Computed values

When Bi2RuAlO6 (#225) (at p = 8 GPa) is calculated with r²SCAN, the density of states within about 0.2 eV of the Fermi level is 0.300 states/eV per atom and the spin polarisation near the Fermi level is -86.60 %. When LiRhPtBi (#216) is calculated with RPBE, the density of states within about 0.2 eV of the Fermi level is 0.882 states/eV per atom and the mean Fermi velocity is 2.873 10⁵ m/s. When Ti3Zn (#25) is calculated with GGA-PBEsol, the density of states within about 0.2 eV of the Fermi level is 1.036 states/eV per atom and the mean Fermi velocity is 1.521 10⁵ m/s. We ran revPBE on SbVP2I2 (P-6m2) and found that its density of states within about 0.2 eV of the Fermi level is 0.569 states/eV per atom. We ran GGA-PBE on ZrPdSi2 (#11) (at p = 6 GPa) and found that its density of states within about 0.2 eV of the Fermi level is 0.265 states/eV per atom. When PdPt3Ge4 (#6) is calculated with DFT-LDA, the density of states within about 0.2 eV of the Fermi level is 0.278 states/eV per atom. When PdAu (#166) (+2.25% (0001) biaxial strain) is calculated with GGA-PBEsol, the density of states within about 0.2 eV of the Fermi level is 0.673 states/eV per atom, the mean Fermi velocity is 4.805 10⁵ m/s, the energy relative to the unstrained cell is 12.27 meV/atom and the mean in-plane stress, positive in tension is 5.273 GPa. When Pb3Hg2Te5 (#12) (-1.2% (100) biaxial strain) is calculated with r²SCAN, the density of states within about 0.2 eV of the Fermi level is 0.238 states/eV per atom. When HfW2N3 (#164) is calculated with GGA-PBE, the density of states within about 0.2 eV of the Fermi level is 0.405 states/eV per atom. When NiVAs2 (#31) (under uniaxial strain of +1.6% in the [100] direction) is calculated with WC, the density of states within about 0.2 eV of the Fermi level is 0.602 states/eV per atom, the spin polarisation near the Fermi level is -37.69 % and the largest spin moment on one atom is 0.757 μB. When CrMoO6 (Amm2) (on the lattice of WMoO6) is calculated with GGA-PBE (remark: doubtful), the density of states within about 0.2 eV of the Fermi level is 0.163 states/eV per atom. We ran r²SCAN on ordered Si1.5Ge0.5C (#156) and found that its density of states within about 0.2 eV of the Fermi level is 0.157 states/eV per atom. When ZrAgTeSe (R3m) (at 8 GPa) is calculated with LAK, the density of states within about 0.2 eV of the Fermi level is 0.521 states/eV per atom and the mean Fermi velocity is 4.504 10⁵ m/s. When MnFe (Pm-3m) is calculated with MS2, the density of states within about 0.2 eV of the Fermi level is 0.857 states/eV per atom, the mean Fermi velocity is 3.728 10⁵ m/s, the spin polarisation near the Fermi level is 50.30 % and the largest spin moment on one atom is 1.894 μB. We ran r²SCAN on base-centered orthorhombic (BCO) nitinol (remark: doubtful) and found that its density of states within about 0.2 eV of the Fermi level is 0.518 states/eV per atom. When ordered Cs0.75Rb0.25 (#225) is calculated with GGA-PBEsol, the density of states within about 0.2 eV of the Fermi level is 1.072 states/eV per atom and the mean Fermi velocity is 4.472 10⁵ m/s. We ran GGA-PBEsol on Cu3Zn (#221) (remark: doubtful) and found that its density of states within about 0.2 eV of the Fermi level is 0.282 states/eV per atom. When LiCaCu4 (#65) (+0.5% (100) biaxial strain) is calculated with AM05, the density of states within about 0.2 eV of the Fermi level is 0.393 states/eV per atom, the energy relative to the unstrained cell is 0.218 meV/atom and the mean in-plane stress, positive in tension is 0.482 GPa. We ran GGA-PBEsol on MoGeSi (#107) (+2% biaxial strain in (001), no Poisson relaxation) (remark: doubtful) and found that its density of states within about 0.2 eV of the Fermi level is 0.122 states/eV per atom. We ran r2SCAN+rVV10 on Ga2NAs (#156) (in the unit cell of Ga2NP) and found that its density of states within about 0.2 eV of the Fermi level is 0.062 states/eV per atom. We ran r²SCAN on Hf3Zr (Pmm2) (+2.4% biaxial strain in the (010) plane) and found that its density of states within about 0.2 eV of the Fermi level is 0.670 states/eV per atom and its mean Fermi velocity is 4.192 10⁵ m/s. When WSnSSe3 (P3m1) is calculated with MS2, the density of states within about 0.2 eV of the Fermi level is 0.318 states/eV per atom. We ran revPBE on PtSn4 (#68) (+2% (001) biaxial strain) and found that its density of states within about 0.2 eV of the Fermi level is 0.360 states/eV per atom, its energy relative to the unstrained cell is 6.639 meV/atom and its mean in-plane stress, positive in tension is 1.762 GPa. When ZrVW (#74) (-1.2% (010) biaxial strain) is calculated with GGA-PBE, the density of states within about 0.2 eV of the Fermi level is 1.152 states/eV per atom, the energy relative to the unstrained cell is 4.188 meV/atom and the mean in-plane stress, positive in tension is -3.227 GPa.